Calculated properties

Task: estimate the r2SCAN+rVV10 result for NbBr₂ [C2/m].
Answer: volume 29.4 Å³/atom